Rb3CoCl5 (I4/mcm): calculated and measured properties

Néel temperature: calculated: r2SCAN+U+rVV10 0.51 K | experiment: 1.14 K (tetragonal, specific heat)